Calculated properties

| Crystal | Space group | Method | Highest polar longitudinal frequency [cm-1] |
|---|---|---|---|
| KCr3O8 | C2/m | r2SCAN+U and HSE06 | 1046 |
| NiMnP2O7 | C2 | r2SCAN+U and HSE06 | 1219 |
| Li2C2N8·2H2O | P-1 | r2SCAN and r2SCAN+rVV10 | 3325 |
| olivine lithium cobalt(II) phosphate | - | r2SCAN+U and HSE06 | 1176 |
| PtP2O7 (platinum(IV) pyrophosphate) | P-1 | DFT (r2SCAN) | 1197 |
| Ba3InAs3 | Pnma | r2SCAN and r2SCAN+rVV10 | 207 |
| SrCaZnSbAs | Cmc21 | r2SCAN and r2SCAN+rVV10 | 236 |
| Sr2LaWO6 | C2/m | r2SCAN+U and HSE06 | 707 |
| MgCd2Se2S | Cmc21 | r2SCAN and r2SCAN+rVV10 | 373 |
| HfW2O8 (hafnium tungstate) | P-3m1 | r2SCAN and r2SCAN+rVV10 | 1024 |
| CdBeS2 | Pmc21 | DFT (r2SCAN) | 610 |
| CoInF6 | P-1 | r2SCAN+U and HSE06 | 644 |
| RbSb(SO4)F2 | Pna21 | DFT (r2SCAN) | 1252 |
| GaAl2As3 | Cc | DFT (r2SCAN) | 386 |
| Na3AuS2 | R-3c | DFT (r2SCAN) | 380 |
| K2SnSe3 | P-1 | r2SCAN and r2SCAN+rVV10 | 286 |